Computed values

Within r²SCAN, a Bi-vacancy complex (Bi_{Si}–V_{Si}) in diamond cubic Si [Fd-3m] (in the lowest form on its migration path) (remark: this method missed its lab check) is found to have a lowest principal elastic dipole moment at charge -1 and EF = Ev (positive sign: defect expands the lattice) of -0.9 eV, an elastic dipole tensor, middle principal component, q = -1, EF at VBM, positive if the defect expands the lattice of -0.6 eV and an elastic dipole tensor, max. principal value (q = -1, EF at VBM, > 0 for expansion) of -0.6 eV.

Within DD-r²SCAN, an O interstitial in 4H-SiC [P6_3mc] (in the lowest form on its migration path) (remark: unreliable, as a carrier is only weakly bound; not checked against measurements) is found to have a lowest principal elastic dipole moment at charge -2 and EF = Ev (positive sign: defect expands the lattice) of 11.2 eV, an elastic dipole tensor, middle principal component, q = -2, EF at VBM, positive if the defect expands the lattice of 11.2 eV and an elastic dipole tensor, max. principal value (q = -2, EF at VBM, > 0 for expansion) of 22.2 eV.

Sr on the Al site in w-AlN (in its lowest form at each charge) was studied in DD-r²SCAN (remark: not checked against measurements), where its lowest principal elastic dipole moment at charge +1 and EF = Ev (positive sign: defect expands the lattice) equals 18.9 eV, its elastic dipole tensor, middle principal component, q = +1, EF at VBM, positive if the defect expands the lattice equals 20.1 eV and its elastic dipole tensor, max. principal value (q = +1, EF at VBM, > 0 for expansion) equals 27.3 eV.

The Sn–vacancy complex (Sn_{Hf}–V_{O}) in monoclinic HfO2 [P2_1/c] (in its lowest form at each charge) was studied in HSE (remark: not checked against measurements), where its lowest principal elastic dipole moment at charge +2 and EF = Ev (positive sign: defect expands the lattice) equals -5.8 eV, its elastic dipole tensor, middle principal component, q = +2, EF at VBM, positive if the defect expands the lattice equals 2.6 eV and its elastic dipole tensor, max. principal value (q = +2, EF at VBM, > 0 for expansion) equals 4.5 eV.

The C–N complex (C_{Al}–N_{O}) in alpha-Al2O3 (in its lowest form at each charge) was studied in DD-r²SCAN (remark: not checked against measurements), where its lowest principal elastic dipole moment at charge -2 and EF = Ev (positive sign: defect expands the lattice) equals 8.5 eV, its elastic dipole tensor, middle principal component, q = -2, EF at VBM, positive if the defect expands the lattice equals 19.8 eV and its elastic dipole tensor, max. principal value (q = -2, EF at VBM, > 0 for expansion) equals 29.3 eV.

The C–Mg complex (C_{O}–Mg_{Ga}) in β-Ga2O3 (in its lowest form at each charge) was studied in HSE (remark: the pair may not be bound; not checked against measurements), where its lowest principal elastic dipole moment at charge -1 and EF = Ev (positive sign: defect expands the lattice) equals -2.9 eV, its elastic dipole tensor, middle principal component, q = -1, EF at VBM, positive if the defect expands the lattice equals 12.5 eV and its elastic dipole tensor, max. principal value (q = -1, EF at VBM, > 0 for expansion) equals 16.6 eV.

Within HSE, interstitial O in beta-Si3N4 [P63/m] (in the lowest form on its migration path) (remark: a rival form or path lies close; not checked against measurements) is found to have a lowest principal elastic dipole moment at charge -2 and EF = Ev (positive sign: defect expands the lattice) of -1.4 eV, an elastic dipole tensor, middle principal component, q = -2, EF at VBM, positive if the defect expands the lattice of 3.2 eV and an elastic dipole tensor, max. principal value (q = -2, EF at VBM, > 0 for expansion) of 16.0 eV.